{"compound": "Ta2NbWRu2", "space_group": "Cmmm", "method": "HSE06", "lowest zone-centre optic mode frequency (negative when imaginary) [cm-1]": 100.9}
{"compound": "PbLa2SnO6", "space_group": "R3", "method": "PBEsol", "lowest zone-centre optic mode frequency (negative when imaginary) [cm-1]": 84.14, "ε∞ (isotropic average)": 5.229, "direction-averaged n(0)": 2.287, "birefringence n∥ − n⊥ relative to the optic axis": -0.054}